Calculated properties

Within DFT (r2SCAN), double perovskite Cs2AgInF6 [Fm-3m] is found to have a theoretical band-gap energy of 2.57 eV. Within DFT (LDA), the gold strontium tin oxide Au₂SrSnO₄ [P3̄m1] ((101̄0)-plane biaxial strain: +3.6%) is found to have an elastic strain energy of 18.94 meV/atom and a mean in-plane normal stress in the tension-positive convention of 5.107 GPa. Within DFT (LDA), ilmenite-type MnGeO₃ [R3̄] is found to have a CBM effective mass of 0.31 m₀. Within DFT (r2SCAN), LaLuAl2O6 [I-42m] (+3% biaxial strain in the (001) plane) is found to have an elastic strain energy of 18.32 meV/atom and a mean in-plane normal stress in the tension-positive convention of 8.861 GPa. TaMg₂Sb₃O₁₂ [Cmm2] was studied in MACE-MPA-0 (machine-learned potential), where its formation energy equals -2.20 eV atom⁻¹. ordered NbSnS₂.₅Se₁.₅ [Cm] was studied in revTPSS (remark: doubtful: it includes the strain energy of another functional's geometry), where its formation energy equals -0.63 eV atom⁻¹. ordered Mg₀.₅Zn₀.₅SnO₃ [R3] ((0001) in-plane biaxial strain of +1.5%, no out-of-plane cell relaxation) was studied in rigid-ion Morse (force field), where its elastic strain energy equals 6.165 meV/atom and its mean in-plane normal stress in the tension-positive convention equals 5.609 GPa. InAl2Sb3 [P3m1] was studied in PET-OMat-S (machine-learned potential), where its formation energy equals -0.12 eV atom⁻¹.